First-principles data

DFT (PBE) predicts that CsPd2PbSn (No. 107) has a volumetric mass density of 7.21 g/cm3, a cohesive energy of 3.14 eV atom⁻¹ and a density of states at the Fermi level of 0.43 per eV per atom.
HSE06 hybrid DFT predicts that MgTeO4 (Pnc2) has a theoretical Eg (direct) of 3.38 eV.